Simulation summary

Within GGA-PBE, HfNiSi [F-43m] is found to have an enthalpy of formation of -0.8 eV atom⁻¹.
Within PET-OMat-S (machine-learned potential), V2S5 [Pmmn] is found to have an enthalpy of formation of -0.5 eV atom⁻¹.